First-principles data

rev-vdW-DF2 run on alpha-nitrogen (N), started as P213 finished: E − E(R-3c) = -1.17 meV atom⁻¹
MACE-MPA-0 (machine-learned potential) run on cubic perovskite LaNiO3 finished: E − E(R-3c) = 38.51 meV atom⁻¹